Calculated properties

Within DFT-PBEsol, Al2CO (R-3m) (+2.25% biaxial strain in the (10-10) plane) is found to have a frequency of the lowest Γ-point optical mode (negative values denote imaginary frequencies) of 139.2 cm-1, an isotropic average of the lattice thermal conductivity tensor at room temperature of 9.388 W/(m·K), a κ$_{ph}$(300 K) perpendicular to the c axis of 10.11 W/(m·K), a phonon thermal conductivity along the c-axis at room temperature of 7.945 W/(m·K) and a mean κ$_{lat}$ of the monoisotopic crystal at room temperature of 9.396 W/(m·K).

BaPbSO$_6$ (P312, #149) (in the RaPbSO$_6$ lattice) was studied in HISS+SOC, where its frequency of the lowest Γ-point optical mode (negative values denote imaginary frequencies) equals 84.82 cm-1.

Within DFT-r2SCAN, Mn$_6$N (P-31m, #162) ((0001) plane strained biaxially by +1.6%, remaining dimensions unchanged) is found to have a frequency of the lowest Γ-point optical mode (negative values denote imaginary frequencies) of 167.2 cm-1.

Within DFT-HSE06, TaW2Mo5 (I4/mmm) is found to have a frequency of the lowest Γ-point optical mode (negative values denote imaginary frequencies) of 123.5 cm-1.

MgCd$_2$Hg$_2$Te$_5$ (R3m, #160) was studied in DFT-r2SCAN, where its frequency of the lowest Γ-point optical mode (negative values denote imaginary frequencies) equals 16.57 cm-1.

Ga$_2$MoWO$_8$F$_2$ (P-4m2, #115) was studied in PET-OMat-S+D3(BJ) (machine-learned potential), where its frequency of the lowest Γ-point optical mode (negative values denote imaginary frequencies) equals 46.65 cm-1.

K2ScTlI6 (R3) was studied in DFT-r2SCAN, where its frequency of the lowest Γ-point optical mode (negative values denote imaginary frequencies) equals 29.77 cm-1, its average electronic part of the relative permittivity equals 3.810 and its static refractive index n(0) averaged over directions equals 1.952.

Within DFT-PBEsol, WVSiGe$_3$ (Amm2, #38) is found to have a frequency of the lowest Γ-point optical mode (negative values denote imaginary frequencies) of 134.7 cm-1, an EPC constant λ of 0.199 and an electron mean free path (EMFP) at room temperature of 10.79 nm.

Within rVV10, TiZrSSe$_3$ (P3m1, #156) (in the TiMoSSe$_3$ lattice) is found to have a frequency of the lowest Γ-point optical mode (negative values denote imaginary frequencies) of 19.92 cm-1.

CdGaPSe (R3m, #160) was studied in PET-MAD-S 1.6 (machine-learned potential), where its frequency of the lowest Γ-point optical mode (negative values denote imaginary frequencies) equals 53.04 cm-1.

Within r2SCAN+rVV10, MoS2 (R-3m) is found to have a frequency of the lowest Γ-point optical mode (negative values denote imaginary frequencies) of 207.6 cm-1.

TaMoCN (Imm2, #44) was studied in MACE-MPA-0 (machine-learned potential), where its frequency of the lowest Γ-point optical mode (negative values denote imaginary frequencies) equals 120.8 cm-1.

Within DFT-PBEsol, Sn$_7$Sb (I-42m, #121) is found to have a frequency of the lowest Γ-point optical mode (negative values denote imaginary frequencies) of 23.65 cm-1.

Cu$_3$AsS$_4$ (P-43m, #215) ((001) biaxial strain, ε = +2.4%) was studied in DFT-HSE06, where its frequency of the lowest Γ-point optical mode (negative values denote imaginary frequencies) equals 64.14 cm-1.

Within PET-OMat-S (machine-learned potential), In$_5$AlAs$_2$Sb$_4$ (P3m1, #156) is found to have a frequency of the lowest Γ-point optical mode (negative values denote imaginary frequencies) of 22.33 cm-1.

HfCuIn (P6$_3$mc, #186) was studied in DFT-r2SCAN, where its frequency of the lowest Γ-point optical mode (negative values denote imaginary frequencies) equals 99.57 cm-1.